First-principles data

When triclinic Tl2PdAs4Se8 (011) in P-1 is calculated with r²SCAN+rVV10, the IP is 5.38 eV.